First-principles data

Q: What does r2SCAN+rVV10 give for a neutral Zn vacancy in Ra3ZnTe4 [Pnma]?
A: The change in net spin moment caused by a single vacancy is 0.00 Bohr magnetons.

Task: estimate the r2SCAN+rVV10 result for a neutral vanadium-site vacancy (v_V) in VLiSiS3 [P-31m].
Answer: change in net spin moment caused by a single vacancy 1.6 Bohr magnetons

Q: What does r²SCAN give for a neutral Al-site vacancy (VAl) in ordered AlAs0.5P0.5 [P-4m2]?
A: The change in net spin moment caused by a single vacancy is 3 Bohr magnetons.

Q: What does r2SCAN+rVV10 give for a neutral Cd vacancy in CdAl3SnAs5 [P1]?
A: The change in net spin moment caused by a single vacancy is 0.83 Bohr magnetons.

Q: What does r²SCAN give for a neutral N-site vacancy (v_N) in V4FeMn15N20 [P4/m]?
A: The change in net spin moment caused by a single vacancy is -0.07 Bohr magnetons.

Q: What does r²SCAN give for a neutral Nb-site vacancy (VNb) in NbCa2Na3O6 [Fddd]?
A: The change in net spin moment caused by a single vacancy is 1 Bohr magnetons.

Task: estimate the r²SCAN result for a neutral S vacancy in Ca3CdS4 [Pm-3m].
Answer: change in net spin moment caused by a single vacancy 0.00 Bohr magnetons

Task: estimate the r²SCAN result for a neutral O-site vacancy (VO) in Ag24Si7BO32 [R3].
Answer: change in net spin moment caused by a single vacancy -1.29 Bohr magnetons

Task: estimate the r²SCAN result for a neutral O vacancy in LiAlO2 [Fd-3m].
Answer: change in net spin moment caused by a single vacancy 0.00 Bohr magnetons

Q: What does r2SCAN+rVV10 give for a neutral Se-site vacancy (VSe) in Mo3TaSe2S6 [Pmm2]?
A: The change in net spin moment caused by a single vacancy is 0.00 Bohr magnetons.

Task: estimate the r²SCAN result for a neutral Cu-site vacancy (VCu) in CuNaRbP [Pmmn].
Answer: change in net spin moment caused by a single vacancy 1 Bohr magnetons

Task: estimate the r2SCAN+rVV10 result for a neutral Cu vacancy in Zr5Pt2Cu3In3Sn2 [C2].
Answer: change in net spin moment caused by a single vacancy 0.00 Bohr magnetons